First-principles data

N2H4* + Cl* → NH2NH* + HCl* step on the (110) surface of Mo | r2SCAN+rVV10//rev-vdW-DF2 (remark: not checked against measurements) | reaction energy relative to isolated adsorbed species, without coadsorbate interactions: 1.34 eV
reaction cyclo[C(CH3)(NCH3)N(CH3)Si]* → SiN(C(CH3)(NCH3))(CH3)* on Ru(10-11) | optB88-vdW//rev-vdW-DF2 (remark: not checked against measurements; a pose with a barely broken bond is lower) | reaction energy relative to isolated adsorbed species, without coadsorbate interactions: -0.40 eV